Q: What does LDA give for As on the P site in Cu₅AlP (P4/mmm, tetragonal) (1 in every 4 substituted)?
A: The near-Fermi-level density of states (DOS, window half-width ≈ 0.4 eV) is 0.302 states/eV per atom.

Q: What does r²SCAN give for In₂SnGeTe₄ (P2/m, monoclinic)?
A: The near-Fermi-level density of states (DOS, window half-width ≈ 0.4 eV) is 0.386 states/eV per atom.

Q: What does r2SCAN+rVV10 give for TiTa₃W₂N₆ (P3m1, trigonal)?
A: The near-Fermi-level density of states (DOS, window half-width ≈ 0.4 eV) is 0.312 states/eV per atom, the spin polarization near the Fermi level is -18.34 % and the largest local spin magnetic moment μ_spin is 0.298 Bohr magnetons.

Q: What does PBEsol give for In substituting for Au (next to 10 Ag and 2 Au) in Au3Ag7 (P-1) (1 in 9)?
A: The near-Fermi-level density of states (DOS, window half-width ≈ 0.4 eV) is 0.260 states/eV per atom.

Task: estimate the N12-SX result for Ti₄P₃ (I-43d, cubic).
Answer: near-Fermi-level density of states (DOS, window half-width ≈ 0.4 eV) 0.478 states/eV per atom

Q: What does HSE06 give for rock-salt HfN (Fm-3m)?
A: The near-Fermi-level density of states (DOS, window half-width ≈ 0.4 eV) is 0.249 states/eV per atom.

Task: estimate the HSE12s result for Be on the Co site in L12 TaCo₃ (Pm-3m, cubic) (1 in every 24 substituted).
Answer: near-Fermi-level density of states (DOS, window half-width ≈ 0.4 eV) 0.310 states/eV per atom

Task: estimate the r2SCAN+SOC result for La₆In₂NF (Fm-3m, cubic).
Answer: near-Fermi-level density of states (DOS, window half-width ≈ 0.4 eV) 0.692 states/eV per atom

Task: estimate the HSE06 result for a neutral C interstitial in Ca₂In₈Ga (P4/mmm, tetragonal) (33 atoms per supercell).
Answer: near-Fermi-level density of states (DOS, window half-width ≈ 0.4 eV) 0.386 states/eV per atom

Task: estimate the PBEsol result for SrAg₂Zn (R-3m, rhombohedral).
Answer: near-Fermi-level density of states (DOS, window half-width ≈ 0.4 eV) 0.416 states/eV per atom

Task: estimate the r²SCAN result for Si on the Al site (13-fold site) in Rh₂CuAl₈ (C2/m, monoclinic) (1 in every 24 substituted).
Answer: near-Fermi-level density of states (DOS, window half-width ≈ 0.4 eV) 0.250 states/eV per atom

Task: estimate the PBEsol result for Pb substituting for Mg in MgSc3Au2 (Pmc21) (1 in 4).
Answer: near-Fermi-level density of states (DOS, window half-width ≈ 0.4 eV) 0.708 states/eV per atom

Q: What does AM05 give for Sn on the Ga site (site 1 of 3) in Ga₃Al₅N₇As (Cm, monoclinic) (1 in every 6 substituted)?
A: The near-Fermi-level density of states (DOS, window half-width ≈ 0.4 eV) is 0.076 states/eV per atom.

Q: What does r²SCAN give for Al₁₀As₅P₃Sb₂ (Pm, monoclinic)?
A: The near-Fermi-level density of states (DOS, window half-width ≈ 0.4 eV) is 0.265 states/eV per atom.

Task: estimate the HSE06 result for PtPdSi (Pnma, orthorhombic).
Answer: near-Fermi-level density of states (DOS, window half-width ≈ 0.4 eV) 0.141 states/eV per atom

Task: estimate the r²SCAN result for BaPt₄Ge₁₂ (Im-3, cubic).
Answer: near-Fermi-level density of states (DOS, window half-width ≈ 0.4 eV) 0.474 states/eV per atom